DFT results

Crystal & Case & Functional & Remark & Energy barrier relative to the adsorbed reactants [eV] & Transition-state energy relative to the separated reactants [eV] & Back-reaction barrier from the surface-bound products [eV] \\
\hline
α-cristobalite SiO2(101) with 4.9 single silanols per nm² & reaction O-SiI3* + H2O → O-SiI2(OH)* + HI (co-reactant's ligand exchange; following O-H* + SiI4 → O-SiI3* + HI; the grafted Si is bonded to one O of the surface), 1.63 nm² cell & RPBE//r²SCAN+rVV10 & r2SCAN+rVV10 missed its lab check on barriers & 1.09 & 0.69 & 1.07 \\